Calculated properties

1. PdAg (R-3m), (10-14) surface: r2SCAN meta-GGA surface energy σ 1.20 J/m2
2. tantalum diarsenide (TaAs<sub>2</sub>) (C2/m), (20-1)-oriented surface: r2SCAN meta-GGA surface energy σ 1.18 J/m2
3. AlZrF<sub>7</sub> (P2<sub>1</sub>/c), (11-2)-oriented surface: r2SCAN meta-GGA surface energy σ 0.66 J/m2
4. LiCu<sub>3</sub>MgSi<sub>2</sub>S<sub>7</sub> (Cc), (130)-oriented surface: r2SCAN meta-GGA surface energy σ 0.45 J/m2
5. Cu2BeSnS4 (I-4), (213) surface: r2SCAN meta-GGA (remark: may be polar) surface energy σ 0.58 J/m2
6. MnFe<sub>2</sub>Si<sub>3</sub> (Cmmm), (100)-oriented surface: r2SCAN meta-GGA surface energy σ 1.61 J/m2
7. Sc<sub>3</sub>WRu<sub>4</sub> (P4/mmm), (211)-oriented surface: r2SCAN meta-GGA surface energy σ 2.57 J/m2
8. BeGaSiBN<sub>4</sub> (I-4), (110)-oriented surface: r2SCAN meta-GGA surface energy σ 2.35 J/m2